r²SCAN+SOC predicts that a neutral Zn vacancy (site 4 of 5) in Zn5HgCd2S8 (space group #1) (32-atom supercell, referenced to the pure elements) has a formation enthalpy of 4.45 eV.
r²SCAN+SOC gives the neutral C interstitial in Al3Zn5La2 (space group #115) (30-atom supercell, referenced to the pure elements) (remark: doubtful: it includes the strain energy of another functional's geometry) a formation enthalpy of 1.26 eV.